The N_O–H_i complex in monoclinic hafnium(IV) oxide [#14] (on O bonded to 3 Hf at 2.08 Å on average, magnetization 1 μB per cell at charge +3 and 0 μB per cell at charge +2, not the lowest-energy form at charge +2) was studied in hybrid DFT (HSE06) (remark: one charge is never the lowest (negative U); it has rearranged away from the named sites; the pair isn't bound at some charges; the host also self-traps holes; such energies were too low in their lab check), where its vertical luminescence energy for valence-band hole capture, initial defect charge +2 equals 0.22 eV and its vertical optical ionization energy, hole to the valence band, initial charge state +3 equals 3.26 eV.

Within DFT (r2SCAN), V_Ga in wurtzite gallium mononitride (N↑ − N↓ equivalent to 1 μB at q = -2 and 0 μB at q = -3) (remark: such energies were too low in their lab check) is found to have a vertical emission energy for radiative capture of an electron by the defect in charge state -2 of 0.13 eV, a vertical photoionization energy for electron emission from charge state -3 of 0.94 eV, a vertical luminescence energy for valence-band hole capture, initial defect charge -3 of 1.42 eV and a vertical optical ionization energy, hole to the valence band, initial charge state -2 of 2.23 eV.

The F_i–H_i complex in InGaZnO4 (indium gallium zinc oxide) [#10] (ordered-cation model, N↑ − N↓ equivalent to 2 μB at q = +2 and 1 μB at q = +1) was studied in HISS (remark: the same atoms are lower as another defect; such values missed their lab check), where its vertical emission energy for radiative capture of an electron by the defect in charge state +2 equals 2.12 eV and its vertical optical ionization energy, hole to the valence band, initial charge state +2 equals 1.92 eV.

Interstitial N in β-Si3N4 [P63/m] (net spin 1 μB at charge -2 and 0 μB at charge -3, in a metastable form at charge -3) was studied in DFT (r2SCAN) (remark: one charge is never the lowest (negative U); such energies were too low in their lab check), where its vertical emission energy for radiative capture of an electron by the defect in charge state -2 equals 0.25 eV, its vertical photoionization energy for electron emission from charge state -3 equals 3.77 eV, its vertical luminescence energy for valence-band hole capture, initial defect charge -3 equals 1.22 eV and its vertical optical ionization energy, hole to the valence band, initial charge state -2 equals 4.74 eV.

A vacancy of O next to a vacancy of Si in α-quartz SiO2 [P3221] (net spin 0 μB at charge +2 and 1 μB at charge +1, in a metastable form at charge +1) was studied in DD-r²SCAN (remark: one charge is never the lowest (negative U); such values missed their lab check), where its vertical emission energy for radiative capture of an electron by the defect in charge state +2 equals 2.56 eV, its vertical photoionization energy for electron emission from charge state +1 equals 7.73 eV, its vertical luminescence energy for valence-band hole capture, initial defect charge +1 equals 2.85 eV and its vertical optical ionization energy, hole to the valence band, initial charge state +2 equals 8.02 eV.

The Ga_Si–V_C complex in 4H-carborundum (hk pair with h on the Si sublattice and k on the C sublattice, net magnetic moment 0 μB when the charge is +1 and 1 μB when it is 0) was studied in hybrid DFT (HSE06) (remark: such energies were too low in their lab check), where its vertical emission energy for radiative capture of an electron by the defect in charge state +1 equals 0.59 eV, its vertical photoionization energy for electron emission from charge state 0 equals 1.56 eV, its vertical luminescence energy for valence-band hole capture, initial defect charge 0 equals 1.58 eV and its vertical optical ionization energy, hole to the valence band, initial charge state +1 equals 2.55 eV.

Ga_i in β-gallium sesquioxide [#12] (N↑ − N↓ equivalent to 1 μB at q = +2 and 0 μB at q = +1) was studied in HISS (remark: one charge is never the lowest (negative U); the host also self-traps holes; such values missed their lab check), where its vertical luminescence energy for valence-band hole capture, initial defect charge +1 equals 2.74 eV.

Cu_Hf in ordered Hf0.5Zr0.5O2 [#7] (net magnetization 3 μB (q = +2), 4 μB (q = +1), metastable geometry for q = +2) was studied in HISS (remark: the same atoms are lower as another defect; may be a broken-symmetry spin state; one charge is never the lowest (negative U); the spin is unsure; such values missed their lab check), where its vertical emission energy for radiative capture of an electron by the defect in charge state +2 equals 4.20 eV.

Within hybrid DFT (HSE06), interstitial Ir in α-Al2O3 [R-3c] (net spin 0 μB at charge +3 and 1 μB at charge +2, in a metastable form at charge +2) (remark: the same atoms are lower as another defect; such energies were too low in their lab check) is found to have a vertical emission energy for radiative capture of an electron by the defect in charge state +3 of 1.65 eV, a vertical photoionization energy for electron emission from charge state +2 of 5.39 eV, a vertical luminescence energy for valence-band hole capture, initial defect charge +2 of 2.72 eV and a vertical optical ionization energy, hole to the valence band, initial charge state +3 of 6.47 eV.

Within DFT (r2SCAN), interstitial Be in diamond cubic Si [Fd-3m] (net spin 0 μB at charge +2 and 1 μB at charge +1) (remark: such energies were too low in their lab check) is found to have a vertical emission energy for radiative capture of an electron by the defect in charge state +2 of 0.64 eV, a vertical photoionization energy for electron emission from charge state +1 of 0.75 eV and a vertical optical ionization energy, hole to the valence band, initial charge state +2 of 0.13 eV.

A vacancy of C in C [Fd-3m] (net spin 2 μB at charge 0 and 3 μB at charge -1, in a metastable form at charge 0) was studied in hybrid DFT (HSE06) (remark: such energies were too low in their lab check), where its vertical emission energy for radiative capture of an electron by the defect in charge state 0 equals 3.06 eV, its vertical photoionization energy for electron emission from charge state -1 equals 3.27 eV, its vertical luminescence energy for valence-band hole capture, initial defect charge -1 equals 2.02 eV and its vertical optical ionization energy, hole to the valence band, initial charge state 0 equals 2.24 eV.

H_i in monoclinic zirconium(IV) oxide (N↑ − N↓ equivalent to 0 μB at q = +1 and 1 μB at q = 0) was studied in DD-r²SCAN (remark: one charge is never the lowest (negative U); the host also self-traps holes; such values missed their lab check), where its vertical luminescence energy for valence-band hole capture, initial defect charge 0 equals 4.53 eV.